{"formula": "CsPt(SO4)2", "sg": "P-1", "xc": "r²SCAN", "mean phonon frequency [1/cm]": 464, "Debye characteristic temperature from the first moment of the phonon spectrum [K]": 890, "maximum phonon gap [1/cm]": 202, "zero-point vibrational energy [meV atom⁻¹]": 86.3, "specific heat at constant volume at 298 K [J/g·K]": 0.386}
{"formula": "CdS (cadmium(II) sulfide)", "sg": "R3m, rhombohedral", "xc": "r²SCAN+rVV10", "sulfur phonon band centre [1/cm]": 250}